Bi2Sb4Se4Te5 (Cm, no. 8), 2D form, 1L nanosheet by rVV10 → cleavage energy 0.42 J/m2
rhombohedral MoB2, Cd_Mo center, substitution level 1/8 by PBEsol+DMFT → largest lasting moment of a d shell in the paramagnet 0.126 μB, largest instantaneous moment of a d shell 1.727 μB